Calculated properties

We ran LAK on r²SCAN geometries on a Ga atom (bonded to 4 O; 3.86 Å from the defect) at an O vacancy (charge 0; the missing O was bonded to 3 Ga; nearest metals Ga at 1.4 Å, Ga at 1.5 Å, Ga at 2.3 Å, Ga at 3.3 Å and Ga at 3.3 Å) in amorphous Ga2O3 (remark: such values missed their lab check; a learned potential made the glass) and found that its ⁷¹Ga NMR quadrupolar coupling parameter C_Q is -20.0 MHz.